| Crystal | Space group | Case | Theory | Remark | Result | measured |
|---|---|---|---|---|---|---|
| Si6CGe5 | P3m1 | +1.5% biaxial strain in the (0001) plane | DFT-LDA | - | average DOS within approximately ±0.4 eV of the Fermi level 0.076 states/eV per atom | - |
| Ru2Ir2Cu3Al7 | P4mm | +1.2% biaxial strain in the (100) plane | DFT (PBE) | - | average DOS within approximately ±0.4 eV of the Fermi level 0.280 states/eV per atom; mean in-plane stress σ<sub>∥</sub> (positive = tensile) 3.178 GPa | - |
| L10 PdMn | - | +1.5% shear strain between [100] and [001] | DFT (PBEsol) | - | average DOS within approximately ±0.4 eV of the Fermi level 0.492 states/eV per atom; highest spin moment of any atom 3.672 μ_B; energy difference ΔE with respect to the unstrained lattice 1.006 meV per atom; shear stress 1.542 GPa | unstrained PdMn (CuAuI type, P4/mmm): ordered moment = 4.4 μB (for Mn, 298 K, neutron diffraction) |
| trigonal Bi<sub>2</sub>Lu<sub>2</sub>AsCl | P3m1 | - | DFT-LDA | - | average DOS within approximately ±0.4 eV of the Fermi level 0.631 states/eV per atom | - |
| monoclinic WTa<sub>7</sub>C<sub>6</sub>Si<sub>2</sub> | Cm | +1.6% uniaxial strain along [001], other dimensions held | DFT (PBEsol) | - | average DOS within approximately ±0.4 eV of the Fermi level 0.390 states/eV per atom | - |
| monoclinic V<sub>2</sub>W<sub>2</sub>S<sub>7</sub>Se | Pm | - | optB88-vdW | - | average DOS within approximately ±0.4 eV of the Fermi level 0.334 states/eV per atom; degree of spin polarisation around E<sub>F</sub> -16.26 %; highest spin moment of any atom 0.570 μ_B | - |
| monoclinic Cu<sub>2</sub>SnS<sub>3</sub> (dicopper tin trisulfide) | Cm | +2% uniaxial strain along [100] | DFT (r2SCAN) | - | average DOS within approximately ±0.4 eV of the Fermi level 0.326 states/eV per atom; energy difference ΔE with respect to the unstrained lattice 1.328 meV per atom; uniaxial stress (+ tensile, − compressive) 1.155 GPa | - |
| orthorhombic Mo<sub>5</sub>Ti<sub>3</sub>N<sub>8</sub> | Pmm2 | -1.5% uniaxial strain along [001] | DFT (PBEsol) | - | average DOS within approximately ±0.4 eV of the Fermi level 0.317 states/eV per atom | - |
| Al9PtNi2 | P4/mmm | - | DFT (PBEsol) | - | average DOS within approximately ±0.4 eV of the Fermi level 0.436 states/eV per atom | - |
| tetragonal VTi<sub>3</sub>O<sub>8</sub> | P-4m2 | - | DFT (PBEsol) | doubtful: the average over energy may be far from the value at the Fermi level itself, and can even change the other way | average DOS within approximately ±0.4 eV of the Fermi level 0.241 states/eV per atom; degree of spin polarisation around E<sub>F</sub> 88.00 % | - |
| trigonal VWTa<sub>4</sub>C<sub>6</sub> | P3m1 | -2.4% biaxial strain in the (0001) plane | DFT (PBE) | - | average DOS within approximately ±0.4 eV of the Fermi level 0.375 states/eV per atom; energy difference ΔE with respect to the unstrained lattice 24.36 meV per atom; mean in-plane stress σ<sub>∥</sub> (positive = tensile) -15.06 GPa | - |
| W3VGeSi7 | Imm2 | - | DFT (r2SCAN) | - | average DOS within approximately ±0.4 eV of the Fermi level 0.239 states/eV per atom | - |
| rhombohedral Al<sub>5</sub>Ta | R-3c | +1.5% uniaxial strain along [0001] | DFT-LDA | - | average DOS within approximately ±0.4 eV of the Fermi level 0.289 states/eV per atom; uniaxial stress (+ tensile, − compressive) 3.541 GPa | - |
| tetragonal Al<sub>12</sub>Zr<sub>3</sub>Sc | P4mm | - | DFT (PBE) | - | average DOS within approximately ±0.4 eV of the Fermi level 0.289 states/eV per atom | - |
| orthorhombic WTaSe<sub>4</sub> | Pmmn | - | LAK | doubtful | average DOS within approximately ±0.4 eV of the Fermi level 0.396 states/eV per atom | - |
| monoclinic Nb<sub>6</sub>CP<sub>5</sub> | P2/m | - | DFT-LDA | - | average DOS within approximately ±0.4 eV of the Fermi level 0.583 states/eV per atom | - |
| hexagonal Ni<sub>3</sub>La<sub>7</sub> | P6<sub>3</sub>mc | - | DFT (PBE) | - | average DOS within approximately ±0.4 eV of the Fermi level 1.168 states/eV per atom | - |
| hexagonal CuMgCaS<sub>3</sub> | P-62c | - | WC | doubtful | average DOS within approximately ±0.4 eV of the Fermi level 0.515 states/eV per atom | - |
| rhombohedral C<sub>5</sub>Si<sub>9</sub> | R3m | - | DFT (PBE) | - | average DOS within approximately ±0.4 eV of the Fermi level 0.225 states/eV per atom | - |
| FeCr2Se4 | Fd-3m | on the lattice of FeCr2S4 | DFT (PBEsol) | - | average DOS within approximately ±0.4 eV of the Fermi level 0.646 states/eV per atom; degree of spin polarisation around E<sub>F</sub> 53.40 %; highest spin moment of any atom 2.193 μ_B | unstrained FeCr2Se4 (monoclinic, C2/m): ordered moment = 3.4 μB (for Fe, neutron diffraction) |
| tetragonal Cd<sub>5</sub>Li<sub>2</sub> | P4/mbm | on the lattice of Li2Sn5 | DFT (r2SCAN) | doubtful | average DOS within approximately ±0.4 eV of the Fermi level 0.334 states/eV per atom | - |
| trigonal SnVSe<sub>4</sub> | P-3m1 | -2% uniaxial strain along [11-20] | PBE+D3(BJ) | - | average DOS within approximately ±0.4 eV of the Fermi level 0.475 states/eV per atom; degree of spin polarisation around E<sub>F</sub> 66.63 %; highest spin moment of any atom 1.308 μ_B; energy difference ΔE with respect to the unstrained lattice 2.401 meV per atom; uniaxial stress (+ tensile, − compressive) -1.815 GPa | - |
| rhombohedral Nb<sub>3</sub>TaS<sub>8</sub> | R3m | - | PBE+D3(BJ) | doubtful | average DOS within approximately ±0.4 eV of the Fermi level 0.648 states/eV per atom | - |
| monoclinic W<sub>3</sub>MoTe<sub>8</sub> | Pm | -2.4% uniaxial strain along [100] | optB88-vdW | doubtful: the cells may differ in a second way, such as a distortion that only some of them made, so their differences needn't come from the stated change | average DOS within approximately ±0.4 eV of the Fermi level 0.276 states/eV per atom | - |